crystal  system  functional  remark  log10 of the rate of crossing the barrier in s⁻¹ (from the gas at 1 Torr, per free site, 25 °C)  log10 of the rate of crossing the barrier in s⁻¹ (from the gas at 1 Torr, per free site, 250 °C)  log10 of the rate of crossing the barrier in s⁻¹ (from the gas at 1 Torr, per free site, 600 °C)  log10 of the rate constant of crossing the barrier in s⁻¹ (from the adsorbed state, 25 °C)  log10 of the rate constant of crossing the barrier in s⁻¹ (from the adsorbed state, 250 °C)  log10 of the rate constant of crossing the barrier in s⁻¹ (from the adsorbed state, 600 °C)
(10-10) face of α-quartz SiO2 carrying 7.6 vicinal silanol groups per nm²  etch step (*O)2Si(OH)2 + H2O(g) → (*O)Si(OH)3 + *OH (H2O breaking the Si-O back bond; once the site has reacted with 1 H2O), 1.31 nm² slab model  transition-state theory on rev-vdW-DF2//r2SCAN+rVV10  r2SCAN+rVV10 missed its lab check on barriers; a higher saddle may lie on the way  -16.8  -8.9  -4.6  -15.4  -3.6  2.7